Calculated properties

- Y4SbTe3 [Pm-3m, No. 221]: DFT-r2SCAN magnetic moment 0.00 μB per atom
- TlWB3O8 [P1, No. 1]: DFT-PBEsol magnetic moment 0.00 μB per atom
- ZrNi2P2 [I4/mmm, No. 139]: DFT-PBEsol magnetic moment 0.00 μB per atom
- Li4AlB6 [P-6m2, No. 187]: DFT-r2SCAN magnetic moment 0.00 μB per atom
- NbMnGe [Pnma, No. 62]: DFT-r2SCAN (remark: the magnetic order is undecided) magnetic moment 0.78 μB per atom
- SrLaH4 [P4/mmm, No. 123]: DFT-r2SCAN magnetic moment 0.00 μB per atom
- ZnAl2 [Pnma, No. 62]: DFT-r2SCAN magnetic moment 0.00 μB per atom
- Ba2TiSiO6 [Cm, No. 8]: r²SCAN+rVV10 magnetic moment 0.00 μB per atom